DFT results

Task: estimate the r2SCAN ΔSCF result for an O atom (neighbours Ga at 1.79 Å (which has 4 O), In at 2.06 Å (4 O), Zn at 2.08 Å (5 O); 3.28 Å from the defect) at an O vacancy holding one H (charge -1; as H on metal; the missing O was bonded to 3 In and 1 Ga; nearest metals Ga at 1.6 Å, In at 1.8 Å, In at 2.3 Å, In at 2.7 Å and In at 3.4 Å) in amorphous 3:1:1 indium-gallium-zinc oxide (remark: not checked against measurements; a learned potential made the glass; metals trap two of the electrons, and in HSE06 such forms are almost never as stable as charge +1; without the cell's charged background, about 0.2 eV higher per unit of positive charge).
Answer: O 1s BE shift vs. mean O BE of the defect-free film -0.11 eV

Task: estimate the r2SCAN ΔSCF on r2SCAN+rVV10 geometries result for an O atom (bonded to C, and to 2 Cu of the surface) of intact adsorbed Mo(CO)6 on clean Cu2O(111) surface (surface coverage 0.81 nm⁻²) (remark: not checked against measurements; another termination may be more stable; the surface is metastable, as it has a lower form; partly dissociated, with a bond stretched by over 18%; includes a rearrangement of the slab; a bond of the surface opens; less sure, as electrons probably drifted into a level that the hole pulls down).
Answer: shift in O 1s binding energy from O bonded to C in gaseous hexacarbonylmolybdenum -3.32 eV and final-state (screening) part of the O 1s shift (relative to O bonded to C in gaseous hexacarbonylmolybdenum) -2.07 eV